MgLa2Te4 (R-3m, No. 166) by GW (G0W0@r²SCAN) -> calculated band gap 2.12 eV
C7H9NO2S (P1, No. 1) by DD-RSH-CAM -> calculated E_g (direct) 7.234 eV
La3NiN3 (P4/mmm, No. 123) by r²SCAN -> electronic DOS in a window of about ±0.2 eV centered on the Fermi energy 0.357 states/eV per atom, VRH shear modulus G 55.91 GPa, modulus of elasticity (Hill average) 146.1 GPa, C11 208.2 GPa, C12 78.55 GPa, C13 73.00 GPa
SbSeBr (P3m1, No. 156) by rev-vdW-DF2 -> strong-absorption onset (α = 10 μm⁻¹) 1.804 eV, reflectance R at λ = 589 nm 42.27 %, refractive index at a wavelength of 589 nm 4.487, 589 nm extinction coefficient 0.992, refractive index at a wavelength of 193 nm 0.802, 193 nm extinction coefficient 1.531
MnPtNi2 (P4/mmm, No. 123), at 2.5 GPa by r²SCAN -> average volume per atom 12.4 Å³/atom
Pt3Mn4Cu (I4/mmm, No. 139), at 15 GPa by PBEsol -> electronic DOS in a window of about ±0.2 eV centered on the Fermi energy 1.098 states/eV per atom, spin polarization near E_F 27.98 %, max. atomic spin moment m_s 2.162 Bohr magnetons
ordered Cd0.375Hg0.625O (P1, No. 1), at 6 GPa by r²SCAN+D3(BJ) -> calculated band gap 0.87 eV
La4SbP2S (P2/m, No. 10) by MS0 -> electronic DOS in a window of about ±0.2 eV centered on the Fermi energy 0.289 states/eV per atom
CaRhO6Br (P312), -2.4% biaxial strain in the (0001) plane by HSE06 -> average volume per atom 11.8 Å³/atom
SnZn4Se4Te (R3m, No. 160) by LDA (remark: doubtful: it includes the strain energy of another functional's geometry) -> ΔH_f -0.35 eV per atom
AlBiS (Cmc2_1, No. 36), -3% biaxial strain in the (001) plane by vdW-DF -> average volume per atom 28.2 Å³/atom
C4H6N4O3Se2 (P-1, No. 2), at 2 GPa by r²SCAN+rVV10 -> electron effective mass 2.12 mₑ
AgAuSn (F-43m) by PBEsol+SOC -> electronic DOS in a window of about ±0.2 eV centered on the Fermi energy 0.379 states/eV per atom, mean magnitude of the group velocity on the Fermi surface 10.72 10⁵ m/s
LiSc2BiO6 (R3), R3 order with 12% unlike pairs by PBEsol -> θ_D from the mean sound velocity 434.8 K
MoSbF6 (P-3, No. 147) by r²SCAN (remark: not the ground state; doubtful: it includes the strain energy of another functional's geometry) -> ΔH_f -2.47 eV per atom
Ga7AlAs2Sb6 (Pm, No. 6), +0.8% biaxial strain in the (001) plane by LDA -> elastic strain energy 0.914 meV atom⁻¹, average in-plane stress (tensile positive) 0.669 GPa
Ta11Cr (Cmmm), at 12 GPa by r²SCAN -> electronic DOS in a window of about ±0.4 eV centered on the Fermi energy 1.134 states/eV per atom
CdFeRh4Al2 (P4/mmm, No. 123) by PBEsol -> C13 157.9 GPa, C33 291.4 GPa, C44 111.6 GPa, max. atomic spin moment m_s 3.223 Bohr magnetons, Hill-averaged Poisson ratio 0.305, polycrystalline longitudinal sound velocity 5.850 km/s
ScTe4 (P4/mcc, No. 124) by HSE12s -> calculated band gap 0.00 eV
Mn2Co5Pt (P4mm) by TM -> total magnetic moment per atom 1.97 Bohr magnetons per atom
Sn3SeTe2 (I4/mmm, No. 139), at 2 GPa by mBEEF -> average volume per atom 29.0 Å³/atom
Tl2FeSe2 (Ibam, No. 72) by PBEsol+DMFT (remark: not the ground state) -> largest long-lived d-shell local moment in the paramagnetic state 3.721 Bohr magnetons, largest instantaneous d-electron local moment 3.773 Bohr magnetons
Sc3In2N5 (Immm) by HSE03 -> calculated band gap 1.87 eV
AsBi (C2/m, No. 12) by PBEsol -> B_0 42 GPa